Computed values

| formula | symmetry | case | method | remark | result |
|---|---|---|---|---|---|
| NbAl3 intermetallic | I4/mmm | antimony diffusing by the vacancy mechanism, substitutional on the Al site, paired with V_Al | r2SCAN | this method missed its lab check | activation energy for diffusion with a frozen-in vacancy concentration 0.40 eV |
| B at an Ta site in a-Ru37Ta37N26 | - | site-averaged | r2SCAN | not checked against measurements; a learned potential made the glass; some hops differ from the host atom's; only 1 site gave a value; sites were chosen for an easy hop of the host's atom | binding energy with an adjacent tantalum vacancy, positive when binding is favorable 0.62 eV; vacancy-hop activation energy relative to Ta self-diffusion (migration barrier difference minus binding energy) -1.78 eV |
| In-Ga-Zn oxide (amorphous, 1:3:2 metal atomic ratio) | - | Zn atom (bonded to 3 O; 3.19 Å from the defect) at an O vacancy (charge 0; the missing O was bonded to 2 In, 1 Ga and 1 Zn; nearest metals In at 1.8 Å, Zn at 1.9 Å, In at 2.3 Å, Zn at 3.2 Å and Ga at 3.2 Å) | r2SCAN | such values missed their lab check; a learned potential made the glass; includes a lasting rearrangement of the glass; the sign means little, as η is near 1 | ⁶⁷Zn quadrupolar coupling constant C_Q 48.0 MHz; ηQ 0.92 |
| hydroxylated cubic bixbyite In2O3(111) with 3.4 bridging OH groups per nm² | - | reaction O-H* + InMe2Cl → O-InMeCl* + CH4 (first ligand exchange), 1.78 nm² supercell | RPBE//r2SCAN+rVV10 | r2SCAN+rVV10 missed its lab check on barriers; a higher saddle may lie on the way | activation barrier from the adsorbed state 0.95 eV; apparent activation energy (TS relative to the separated reactants) 0.39 eV; reverse activation energy from the adsorbed products 1.73 eV |
| β-N4Si3 | P63/m | Cd_Si, charge -1, spin 1/2, about Cs symmetry, nucleus: Si with 4 N at 1.72 to 1.73 Å, 1.73 Å from the atom with the most spin, the lower in isotropic coupling's size of 2 such | PBEsol on HSE06 geometries | the isotropic part lacks core polarization | ²⁹Si isotropic hyperfine coupling constant 19.0 MHz; ²⁹Si dipolar hyperfine coupling T (A∥ = a_iso + 2T) 0.55 MHz |
| InGaZnO4 | P2/m | N on O's site next to N on O's site, Ga and Zn ordered in rows, charge +2, spin 1, on the O site with 2 Ga and 2 Zn at a mean 1.99 Å and the O site with 3 In and 1 Zn at a mean 2.12 Å, about C1 symmetry, nucleus: O with 2 Ga at 1.90 to 1.96 Å and 2 Zn at 2.02 to 2.10 Å, 3.64 Å from the atom with the most spin | HSE06 | the ground state is unsure | principal component of A(¹⁷O) with the smallest absolute value -4.87 MHz; intermediate-magnitude principal value of the ¹⁷O hyperfine tensor -4.98 MHz; largest-magnitude principal value of the ¹⁷O hyperfine tensor -9.19 MHz; core-polarization contribution to the ¹⁷O isotropic hyperfine coupling constant 0.89 MHz |
| pristine tungsten (110) surface | - | one impact of a neutral 5 eV Cl atom, impacting along the normal, in-plane distances 0.87 Å from the uppermost W and 0.84 Å from an W 2.1 Å below the top, at 0 K, when the force on the projectile peaks | PBEsol on r2SCAN geometries | not checked against measurements; one trajectory, not a mean | E_pot relative to the resting slab plus the isolated projectile 1.63 eV |
| amorphous ternary oxide containing gallium and zinc in a mole ratio of 1 to 2 | - | O atom (bonded to 1 Ga and 2 Zn; 2.93 Å from the defect) at an O vacancy with one H 3.9 Å away (charge -1; as H on metal; the missing O was bonded to 4 Zn; the metals nearest to the vacant site are Zn at 1.6 Å, Zn at 1.8 Å, Zn at 1.9 Å, Zn at 2.1 Å and Zn at 2.9 Å) | r2SCAN | such values missed their lab check; a learned potential made the glass; it may ionize in a larger cell; metals trap two of the electrons, and in HSE06 such forms are almost never as stable as charge +1 | ¹⁷O QCC (C_Q) 5.42 MHz; ηQ 0.73 |
| diamond(111), with one H on each top C atom, after replacing 1.1 H per nm² by Cl | - | reaction H(surface) + 1/2 Cl2(g) → Cl(surface) + 1/2 H2(g), 0.88 nm² supercell | HSE06//r2SCAN+rVV10 | r2SCAN+rVV10 missed its lab check on metals | ΔEr averaged over coverage from 0 to this value -0.08 eV |
| hafnon (HfO4Si) | - | (F_O–V_Hf) defect complex, charge -1, C1 symmetry, local vibrational mode: the 3rd highest of 3 found about its light atoms, in a phonon gap | PBEsol at r2SCAN's lattice | its lab check passed, but had no case like this; may lie within the host's longitudinal optical band | ν_harm 705 cm^-1 |
| Nb3Al intermetallic | Pm-3n | suspended 0.92 nm diameter [110]-oriented nanowire, 28 atoms/cell, cell formula Al7Nb21 | r2SCAN | not checked against measurements; magnetic here, unlike the bulk, perhaps spuriously | energy ΔE above the bulk crystalline phase (T = 0 K) 1.112 eV/atom; (E − E_bulk)/A at 0 K (A the nominal surface area) 2.33 J/m^2 |
| trifluoroacetylacetone (enol) adsorbed on bare C54-TiSi2(001) | - | coverage 0.64 per nm², intact | r2SCAN+rVV10 | not checked against measurements; the thin slab distorts; the surface is metastable, as it has a lower form | adsorbate binding energy Eb (more negative = stronger binding) -3.04 eV |
| rearranged form of bare monoclinic HfO2(001) | - | recoil ejection of Hf from the surface, kick along the outward normal to the Hf atom, which has 5 Hf-O bonds to the surface and lies 0.92 Å below the highest atom, 1.06 nm² cell at 0 K, one trajectory after a recoil of 15.09 eV, the departing fragment being the kicked atoms with any ligands that hung on them, less any that have broken away | r2SCAN molecular dynamics | may be off, as the trajectory didn't conserve energy well | kinetic energy of the departing fragment along the surface normal at t = 14.41 fs 12.95 eV; kinetic energy of the departing fragment along the surface normal at t = 26.91 fs 10.65 eV; kinetic energy of the departing fragment along the surface normal at t = 43.64 fs 8.41 eV; kinetic energy of the departing fragment along the surface normal at t = 61.62 fs 6.80 eV; kinetic energy of the departing fragment along the surface normal at t = 79.62 fs 4.55 eV; kinetic energy of the departing fragment along the surface normal at t = 104.89 fs 3.19 eV |
| Co(tmeda)Cl2 adsorbed on Si-terminated CoSi2(111) precovered with 6.1 I per nm² | - | 1.49 nm² cell, tmeda: tetramethylethylenediamine | rev-vdW-DF2 | an adsorbed state may be short-lived | adsorbate Co–N bond length 2.02 Å; maximum C–N bond distance in the adsorbate 1.49 Å; C–C bond length in the adsorbate 1.51 Å; maximum Co–Cl bond distance in the adsorbate 2.17 Å |
| near-interface In vacancy at Al2O3 on cation-terminated In0.5Ga0.5As(001) | - | in the In0.5Ga0.5As slab, 0.3 Å away from its lower cation-terminated (001) boundary with Al2O3 (interface no. 2), bonded neighbours 2 As and 3 O | HSE06 | one site in one model; one charge is only metastable; includes a wider rearrangement of the stack; not converged with the cell's size; this method missed its lab check | vertical trap level above EV of In0.5Ga0.5As, charge state 0 → -1 0.33 eV; Franck-Condon shift in the final state of the 0 → -1 charge transition 0.47 eV; total mass-weighted displacement, 0/-1 5.1 amu^½ Å |
| intermediate species in Si–O bond rupture through attack of OH⁻ on Si(OH)3-OSi(OSiH3)3 (a molecular model of SiO2) in aqueous medium | - | 3 further explicit waters, etchant at 1 mol/L, associative path; at this point: adduct | ωB97M-V/SMD//B3LYP-D4 | - | WBI of the Si–O bond to the leaving group 0.52; IAO partial charge of the central Si 1.86 e; IAO charge on the leaving O -1.02 e |